First-principles data

PET-MAD-S 1.6 (machine-learned potential) predicts that tetragonal Zn2Hg2MgS5 in I-4m2 has a bulk modulus of 63 GPa.

PET-OMat-S (machine-learned potential) predicts that tetragonal CuTiHf in P4/mmm has a volume of 17 Å³ per atom.